Calculated properties

According to r2SCAN ΔSCF on r2SCAN+rVV10 geometries, a surface Ga atom (bonded to 3 O, and to N of the adsorbate; level with the adsorbate-free surface's top heavy atom; Ga-O 1.82 to 1.95 Å, Ga-adsorbate N 2.01 Å) beside reacted SiMe2(NMe2)2 (split into C4H12NSi (on Ga and O) and C2H6N (on Ga)) on clean β-Ga2O3(010) slab (coverage 0.73 per nm²) (remark: its lab check passed, but had no case like this; the surface is metastable, as it has a lower form; its calibration, in a metal, may not carry over; other products may be lower) has a Ga 2p3/2 binding energy (referenced to the vacuum level of the adsorbate-free surface, calibrated to one measured line) of 1123.77 eV.